VPt₂Al₄ intermetallic (R3̄m, #166) was studied in PBEsol+DMFT (remark: not the ground state), where its largest paramagnetic-state d-shell local moment at long times equals 2.475 μ_B and its largest equal-time local magnetic moment of any d shell equals 2.898 μ_B.
Nb₈Mo intermetallic (I4/mmm, #139) was studied in PBEsol+DMFT, where its largest paramagnetic-state d-shell local moment at long times equals 0.134 μ_B, its largest equal-time local magnetic moment of any d shell equals 1.752 μ_B and its quasiparticle mass renormalisation equals 1.117.